[DFT (r2SCAN)] VNiGe in P21/m, (001)-oriented surface, film 6.7 angstroms in thickness: surface energy per unit area = 1.43 J m⁻²
[r²SCAN+D3(BJ)] ZrNbSe2Te2 in P2/m, neutral vacancy on the Te sublattice, supercell size: 24 atoms, reference: pure elements: ΔEf = 2.38 eV
[DFT (r2SCAN)] V3WO8 in Immm: net magnetic moment μ = 0.42 μ_B/atom
[hybrid DFT (HSE06)] Ba3Zn2P4 in C2/m, (010)-oriented surface, film 4.3 angstroms in thickness: calculated smallest direct gap = 0.843 eV